First-principles data

crystal & symmetry & case & method & remark & result \\
\hline
AsCdIMg$_{3}$Se$_{2}$ & P1 & - & HLE17 & - & calculated band gap 2.2 eV \\
ordered Hf$_{0.2}$Zr$_{0.4}$Ti$_{0.4}$N (110) surface & I4mm & 4.4-Å-thick slab & GGA-PBEsol & - & work function 2.7 eV \\
Nb5B2P & Fmmm & C substituting for P, 1 in 4 & HSE & doubtful: the average over energy may be far from the value at the Fermi level itself, and can even change the other way & density of states within about 0.4 eV of the Fermi level 0.191 states/eV per atom \\
ordered Hg$_{0.5}$Zn$_{0.5}$S & Pmc2$_{1}$ & - & GGA-PBEsol & - & hole mass (harmonic mean over directions) 0.213 m_e; shear modulus (Hill average) 23.32 GPa; Young's modulus (Hill average) 62.81 GPa; Poisson's ratio (Hill average) 0.346; longitudinal speed of sound in a polycrystal 3.996 km/s \\
CuGa$_{2}$MnRh$_{2}$Ti$_{2}$ & P$\bar{4}$m2 & neutral missing gallium atom, 32-atom cell, chemical potentials of the pure elements & r²SCAN & - & formation energy 3.6 eV \\
Mg2ScSn & P4/mmm & Sb substituting for Sn, 1 in 8 & PET-OMAD-S (machine-learned potential) & - & substitution energy -0.2 eV \\
BaCl$_{6}$InLi (11$\bar{2}$0) surface & P312 & 13.1-Å-thick slab & HISS & doubtful: it includes the strain energy of another functional's geometry & surface energy 0.2 J/m² \\
AuLaPd$_{2}$ (001) surface & Pmma & 6.8-Å-thick slab & GGA-PBEsol & - & calculated band gap 0.0 eV \\